HSE06 on r²SCAN geometries predicts that an O atom (bonded to 2 In and 1 Zn; 3.59 Å from the defect) at an O vacancy holding one H (charge +1; as H on metal; the missing O was bonded to 2 Ga and 1 Zn; nearest metals Ga at 1.8 Å, Ga at 2.1 Å, Zn at 2.7 Å, In at 3.6 Å and In at 3.9 Å) in underdense amorphous InGaZnO4 of density 5.24 g/cm³ (remark: such values missed their lab check; a learned potential made the glass) has a quadrupole coupling C_Q of ¹⁷O of 3.89 MHz. optB88-vdW//rev-vdW-DF2 predicts that SiCl2SiCl3/NbSi2(10-12) (Si-terminated) (remark: the same calculation in rev-vdW-DF2 missed its lab check) has a formation energy (against HCl(g), SiH4(g) and H2(g)) of -5.34 eV. r²SCAN molecular dynamics gives the recoil ejection of SiF2 from the surface of α-quartz SiO2(0001) with 9.7 F per nm² (17.83 eV center-of-mass recoil of SiF2 along the outward normal, with its Si atom 1.29 Å below the highest atom and 2 Si-O bonds to the substrate, cell area 1.44 nm², T = 0 K, one trajectory) (remark: may be off, as the trajectory didn't conserve energy well) a rise of the SiF2 (at 235.35 fs) of 3.50 Å, a rise of the SiF2 (at 295.35 fs) of 4.00 Å and a rise of the SiF2 (at 361.56 fs) of 4.52 Å. r²SCAN with HSE06 band edges gives an As-on-Zn substitution in orthorhombic ordered Mg0.5Zn0.5O [Pmc21] (ordered phase of the alloy) (remark: an unsure finite-size correction) a zero phonon line (electron capture at charge +3) of 1.95 eV, a relaxation energy (electron capture at charge +3) of 0.99 eV, a mean phonon energy (electron capture at charge +3) of 42 meV, a lower bound on the Huang Rhys factor (electron capture at charge +3) of 23.5, a classical barrier to nonradiative capture (electron capture at charge +3) of 0.23 eV and an emission width at 300 K (electron capture at charge +3) of 0.59 eV.